Simulation summary

Q: What does HSE06+D3 give for Ca4SO3Cl4 (C2)?
A: The mean nearest-neighbour distance of O is 1.540 Å and the mean nearest-neighbour distance of S is 1.658 Å.

Q: What does DFT-HSE06 give for Cs₂CdGeS₂O₂ (C2)?
A: The mean nearest-neighbour distance of O is 1.753 Å and the mean nearest-neighbour distance of S is 2.226 Å.

Q: What does DFT-r2SCAN give for Ba₄Mo₂S₇O (C2/m)?
A: The mean nearest-neighbour distance of O is 1.956 Å and the mean nearest-neighbour distance of S is 2.491 Å.

Q: What does DFT-HSE06 give for Ca4Sn2S3O5 (Pm)?
A: The mean nearest-neighbour distance of O is 2.114 Å and the mean nearest-neighbour distance of S is 2.532 Å.

Task: estimate the DFT-PBEsol result for Ba2IrCuS4O2 (C2/m).
Answer: mean nearest-neighbour distance of O 1.873 Å and mean nearest-neighbour distance of S 2.223 Å